Calculated properties

Crystal  Space group  System  expt.  Functional  Remark  Enthalpy of formation [eV per atom]
ordered HfS1.25Se0.25Te0.5  Pm  atomically thin sheet, 1L  -  rev-vdW-DF2  -  -1.4
CsGeTaS5  P-1  -  -  r2SCAN+D3(BJ)-ATM+SOC  doubtful: it includes the strain energy of another functional's geometry  -1.1
AuCu3  I4/mmm  -  AuCu3 (phase not stated): formation enthalpy = -6.84 kcal/mol, or -0.0742 eV/atom (298.15 K)  HSE06  doubtful: it includes the strain energy of another functional's geometry  -0.1
HfZrTiSe6  P312  -  -  rev-vdW-DF2  -  -1.3
MgPd6Ga8  R-3  -  -  SevenNet-l3i5 (machine-learned potential)  -  -0.6
BaMnP2O7  P-1  -  -  N12  doubtful: it includes the strain energy of another functional's geometry  -2.4
ZrMoS2Te2  Cm  atomically thin sheet, 1L  -  r2SCAN+D3(BJ)  -  -0.8
CsAgTeCl6  P312  -  -  optPBE-vdW  doubtful: it includes the strain energy of another functional's geometry  -1.1
Mn2Co3NiAu2N  Fmm2  -  -  HSE06  doubtful: it includes the strain energy of another functional's geometry  -0.1
wolframite-type FeMoO4  P2/c  -  FeMoO4 (phase not stated): formation enthalpy = -257.1 kcal/mol  HSE06  doubtful: it includes the strain energy of another functional's geometry  -1.8
Hf2SnSe5Te  Cm  sheet, 1 layer  -  MACE-MPA-0 (machine-learned potential)  doubtful: it includes the strain energy of another functional's geometry  -0.9
Sc5CuSe8  F-43m  -  -  HSE06  -  -1.7
WCoGe  Pnma  -  -  MACE-MPA-0 (machine-learned potential)  -  0.0
V2GaC  P63/mmc  -  -  PBEsol  -  -0.6
Ta3V3N10  Amm2  -  -  MACE-MPA-0 (machine-learned potential)  -  -0.8
BaSrNiMoO6  F-43m  -  -  AM05  -  -2.3
ZnGePAs  Cc  -  -  r2SCAN+D3(BJ)  -  -0.2
Nb2NiPt  C2/m  -  -  PET-OMat-S (machine-learned potential)  -  -0.4
Nb5W2  I4/mmm  -  -  HSE06  doubtful: it includes the strain energy of another functional's geometry  0.0
ordered Na0.5Li0.5O  P63/mmc  -  -  PBEsol  -  -1.3
MgLaZn  P-62m  -  -  r²SCAN  -  -0.3
ordered Al1.25Ga0.75NP  P1  -  -  HSE06  -  -0.7
KCaBiI6  P312  -  -  PBEsol  -  -1.3
Ti4Fe3RuAl8  P-43m  -  -  PBEsol  -  -0.4
AgTaSe3  Cmcm  -  -  r²SCAN  -  -0.6
Ag2HgGeSe4  I-42m  -  -  SevenNet-0 (machine-learned potential)  -  -0.2
Zr2PtPdGa2  P-6m2  -  -  r²SCAN  -  -0.9
TiMoC  I41md  -  -  r2SCAN+SOC  -  -0.5
HfPt2S2Se4  C2/m  -  -  r2SCAN+D3(BJ)  -  -0.9
SbSe2  C2/m  -  -  PET-MAD-S 1.6+D3(BJ) (machine-learned potential)  -  -0.2
Ca2Ag  P-62m  -  -  r²SCAN  -  -0.2
Hf6Ta2Si2GeC  C2  -  -  r²SCAN  -  -0.5